First-principles data

MoC (molybdenum carbide) in P-6m2, vacancy-assisted tantalum migration, on Mo's site, paired with a vacancy of Mo by RPBE on r2SCAN geometries (remark: not checked against measurements) => vacancy–solute binding energy, positive for attraction 0.22 eV
reaction RuF5* + Si* → RuF4* + SiF* on Ru/Si-terminated CsCl-type RuSi(110) precovered with 14.4 Si per nm², 0.97 nm² cell by harmonic transition-state theory on optB88-vdW//rev-vdW-DF2 (remark: the same calculation in rev-vdW-DF2 missed its lab check on clean surfaces' barriers; an adsorbed state may be short-lived; it may split as it lands; the surface itself rearranges; the barrier may be far too high, as the path may not begin at the reactant's lowest pose; the path may rise further; only an estimate, as no saddle converged; may be too fast, as any rise to the separated fragments isn't counted) => log10 of the forward rate constant in s⁻¹ at 200 °C, per site at unit coverages -4.7, log10 of the forward rate constant in s⁻¹ at 300 °C, per site at unit coverages -1.5, log10 of the forward rate constant in s⁻¹ at 400 °C, per site at unit coverages 0.7
wurtzite ZnS with Mg on 25% of the cation sites, stress-free, one quasi-random Zn36Mg12S48 cell by r2SCAN+rVV10 => volume per cation 40.26 Å^3, unit-cell c/a ratio 1.634, average internal parameter u 0.3753
hydroxylated monoclinic-phase ZrO2(-111) at 4.5 bridging OH per nm², reaction O-Zr(NMe2)3* → O-ZrH(NMe2)2* + MeN=CH2 (β-hydride elimination; following O-H* + Zr(NMe2)4 → O-Zr(NMe2)3* + HNMe2; the grafted Zr is bonded to two O of the surface), 1.33 nm² cell by RPBE//r2SCAN+rVV10 (remark: not checked against measurements) => reaction energy ΔE with the products at infinite separation 1.86 eV, reaction energy to the separated products, at the best site found 1.05 eV, reaction energy with the products still adsorbed 1.81 eV, ΔE for desorption of the volatile product 0.05 eV
diffusion of the Co self-interstitial along the coincidence interface of Si-terminated CoSi2(111) with N-terminated WC-type TaN(0001), matched at 7:12 surface cells, rotated by 10.9°, TaN strained by -2.2% and -2.2% by RPBE (remark: the same calculation in r2SCAN missed its lab check; an idealized interface; not relaxed in its magnetic state; a lower structure may exist; the clean interface may be only metastable) => ΔEm ([-101]) 1.41 eV, ΔEm ([1-21]) 1.41 eV, lowest-direction migration energy relative to bulk -0.91 eV, migration barrier in the easiest direction minus the bulk's, plus the segregation energy -1.02 eV
reaction Al(CH3)3* → Al(CH3)2* + CH3* on Al-terminated RuAl(100) precovered with 2.5 Me-amd per nm², 1.61 nm² cell, Me-amd: N,N'-dimethylacetamidinate by harmonic transition-state theory on rev-vdW-DF2 (remark: this method missed its lab check on clean surfaces' barriers; the layer rearranges into a higher form than its reference, and a lower one may exist; any barrier to entering the layer is left out) => log10 of the reactive uptake coefficient at 300 °C, excluding site blocking by the layer -6.7
perovskite BaTiO3 with 1 La and 1 K for Ba per 8 formula units, lowest arrangement found, stress-free, space group Cm, pseudocubic axes a ≤ b ≤ c by GGA-PBEsol (remark: not checked against measurements; the cell is polar, so this may be a frozen ferroelectric's response; includes local shifts around the defects) => ionic dipole moment per unit volume from formal charges 21.4 μC/cm²
a single Ge adatom on bare AlN(10-10) by r2SCAN+rVV10 (remark: not checked against measurements) => adsorption energy relative to the free atom (negative = bound) -2.984 eV
the reaction Ir(EtCp)(chd)* → Ir(chd)* + (EtCp)* on Ir(211) precovered with 7.7 NH per nm², 1.82 nm² cell, chd: 1,3-cyclohexadiene by optB88-vdW//rev-vdW-DF2 (remark: the same calculation in rev-vdW-DF2 missed its lab check on clean surfaces' barriers; it binds differently on the clean surface) => transition-state energy relative to that on the clean surface, both referenced to the gas phase 3.33 eV
amorphous hydrogenated silicon carbonitride (a-SiCN:H) containing 21 at.% hydrogen (Si46N32C26H28 model), reaction Si-H + HBr → Si-Br + H2 of one molecule with one Si-H bond, at one 1.49 Å bond picked for a low transition state, with the attacked Si bonded to H at 1.49, N at 1.77, C at 2.01 and C at 2.08 Å, and the leaving H to 1 Si by r2SCAN+rVV10 (remark: the glass is a bond-switching model; this glass's gap and easiest reactions may be those of defects; the molecule splits at another bond first) => zero-point vibrational energy correction to ΔE_rxn (from the separated molecule and glass, by-product taken out to the gas phase) -0.10 eV
TaN (tantalum nitride) in P-6m2, vacancy-assisted lanthanum migration, on Ta's site, paired with a vacancy of Ta, rich limits set by the pure elements or spontaneous vacancies, ignoring other compounds by optB86b-vdW on r2SCAN geometries (remark: the same calculation in r2SCAN missed its lab check; may not be converged with the cell's size; a structure wasn't relaxed in its final electronic state; diffusion in real samples may be far faster) => activation energy of diffusion with equilibrium vacancies, Ta-rich 6.02 eV, activation energy of diffusion with equilibrium vacancies, N-rich 3.35 eV
ordered Sc0.125Al0.875N in Cm, boron substitutional on scandium, an ordered alloy by DD-RSH-CAM => nearest-neighbor B-N distance (charge state +1) 1.53 Å, displacement of B from the lattice site in charge state +1 0.45 Å